| compound | symmetry | method | enthalpy of formation [eV/atom] | measured |
|---|---|---|---|---|
| Mo2Ga3B2 | Cmmm | r²SCAN | -0.14 | - |
| orthorhombic LaB₂C₆ | No. 65 | r²SCAN | -0.21 | - |
| cubic K₂MnCl₆ | No. 225 | r²SCAN+rVV10 | -1.79 | - |
| Y2BiPo | R-3m | r²SCAN+rVV10 | -1.19 | - |
| hexagonal NaBeSb | No. 194 | HSE06 | -0.27 | - |
| hexagonal Pd₂SnSb | No. 187 | PBEsol | -0.51 | - |
| monoclinic Ca₃UO₆ | No. 14 | r²SCAN | -3.40 | Ca3UO6 (phase not stated): formation enthalpy -3305.4 kJ/mol, or -3.4258 eV/atom (298.15 K, solution calorimetry) |
| tetragonal Os₂O₅Cl₂ | No. 139 | r²SCAN | -0.92 | - |
| trigonal Hg₃GaOF₇ | No. 156 | r²SCAN+D4 | -1.77 | - |
| SrBeO2 | R-3c | PBE0 | -2.83 | - |
| SrPbSn | Cmcm | r²SCAN+rVV10 | -0.47 | - |
| CsAc2CuSe3S | Cmcm | r²SCAN | -1.85 | - |